Crystal & Case & Theory & Remark & Stable charge with the Fermi level at the VBM of amorphous InGa3Zn2O8 [e] & Stable charge with the Fermi level at the CBM of amorphous InGa3Zn2O8 [e] \\
\hline
O vacancy with added N near the amorphous Al$_2$O$_3$/amorphous InGa$_3$Zn$_2$O$_8$ interface & distance from interface 2 into the amorphous Al$_2$O$_3$: 0.4 Å & HISS & one site in one model; shallow levels aren't counted; includes a wider rearrangement of the stack & 4 & -1 \\
O vacancy near the amorphous HfO$_2$/amorphous InGa$_3$Zn$_2$O$_8$ interface & distance from interface 1 into the amorphous InGa$_3$Zn$_2$O$_8$: 6.3 Å & HISS & one site in one model; shallow levels aren't counted; a nearby site is lower; a lower state of another sort isn't counted; a lower structure may be missing & 2 & 0.00 \\